formula & space group & case & functional & calculated direct gap E$_g$,dir [eV] & lab value \\
\hline
wurtzite zinc sulfide & P6$_3$mc & +2% biaxial strain parallel to (10$\bar{1}$0) & HSE06@PBE & 2.952 & unstrained ZnS (2H, P63mc): band gap = 3.91 eV (2 K, gap at Gamma) \\
Al2 La1 Lu1 O6 & I$\bar{4}$2m & - & PBE0@PBE & 6.294 & - \\
ordered Sr$_{0.5}$Ca$_{0.5}$SnO$_3$ & Imm2 & with the lattice vectors of SrCaRu$_2$O$_6$ & DFT-LDA & 3.542 & - \\
In1 N6 Sc2 Y3 & P3m1 & - & hybrid DFT (HSE06) & 2.019 & - \\
AuScSn2O6 & Pmm2 & - & WC & 1.023 & - \\
Al6 As5 P1 & Pm & -1.5% biaxial strain parallel to (001) & rSCAN & 1.642 & - \\
wurtzite gallium nitride & P6$_3$mc & ε_[1$\bar{1}$00] = -1.2%, uniaxial & HSE06@PBE & 3.192 & unstrained GaN (hexagonal, P63mc): band gap = 3.44 eV (298 K) \\
MoSSe & P63mc & +2.4% biaxial strain in the (0001) plane, other dimensions held & PBE0 & 2.636 & - \\